DFT results

Within r2SCAN+rVV10 with HSE06 band edges, scandium substituting for magnesium (Sc_{Mg}) in Mg₂BrCl₃ in R3̄m (9e site, x = 0.5, y = 0, z = 0, in the growth limit that most favours the defect) is found to have a formation energy (E_F = E_g/2) of -0.48 eV.
The (100) surface of Ti3Sn2O10 in Cmm2 (ending in 5 O over Ti6Sn4O10) was studied in r2SCAN, where its E_surf equals 0.97 J m-2.
The (101̄1) face of La₂PtAl₆Si₄ in R3̄m (top layer La, then Al) was studied in r2SCAN, where its E_surf equals 1.22 J m-2.
Within r2SCAN+rVV10, a neutral sulfur vacancy (V_{S}) in MgHg₄S₅ in I4̄m2 (Wyckoff 2c, x = 0, y = 0.5, z = 0.25, sulfur-rich) is found to have a formation energy E_f of 1.32 eV.